Task: estimate the GGA-PBEsol result for Ni3Cu4 (100) [C2/m] (film 10.8 angstroms in thickness).
Answer: WF 4.5 eV

Q: What does GGA-PBEsol give for L12 Pt3In (111) [Pm-3m] (film 11.5 angstroms in thickness)?
A: The WF is 5.0 eV.

Task: estimate the HSE result for YNi2Zn4 (100) [I4/mmm] (film 9.5 angstroms in thickness).
Answer: WF 3.9 eV

Q: What does MGGAC give for a (101) film of Y5RuAg4 (film thickness ~10 Å, plane indexed on the ordered lattice)?
A: The WF is 3.5 eV.

Q: What does LDA give for Sr2TcO4 (001) [I4/mmm] (film 6.4 angstroms in thickness)?
A: The WF is 2.3 eV.

Q: What does AM05 give for a (101) film of Cu2Al5 (~8 Å thick, outermost Cu replaced by Ni)?
A: The WF is 3.9 eV.

Task: estimate the BEEF-vdW result for LaYIrGa (010) [Amm2] (film 10.4 angstroms in thickness).
Answer: WF 3.2 eV

Task: estimate the GGA-PBEsol result for MgLa2 (110) [P4/mmm] (film 10.6 angstroms in thickness).
Answer: WF 3.1 eV

Experimentally, Rb (Im-3m) has a work function of 2.1 eV (photoelectric, photocathode table).
Q: What does MS1 give for elemental rubidium (001) [I4/mmm] (film 16.0 angstroms in thickness)?
A: The WF is 2.0 eV.

Task: estimate the GGA-PBEsol result for Hf6Zr2N (111) [Fm-3m] (film 10.3 angstroms in thickness).
Answer: WF 4.5 eV

Task: estimate the r²SCAN result for TiNi2Cu (110) [P4/mmm] (film 8.6 angstroms in thickness).
Answer: WF 4.6 eV

Q: What does EV93 give for Ag4Cu5 (001) [P-1] (film 17.5 angstroms in thickness)?
A: The WF is 3.5 eV.

Q: What does r²SCAN give for the (10-10) surface of La2RuIr3 [P63/mmc] (9.4 Å film)?
A: The WF is 2.7 eV.

Q: What does HSE give for ScAl2 (10-10) [P63/mmc] (film 4.6 angstroms in thickness)?
A: The WF is 3.6 eV.

Q: What does GGA-PBEsol give for CoNiCu2 (11-20) [R-3m] (film 6.2 angstroms in thickness)?
A: The WF is 4.6 eV.

As measured, Ru (P63/mmc) has a work function of 5.52 eV (single crystal, (0001) face, photoemission).
Task: estimate the r²SCAN+SOC result for elemental ruthenium (0001) [R-3m] (film 17.1 angstroms in thickness).
Answer: WF 5.0 eV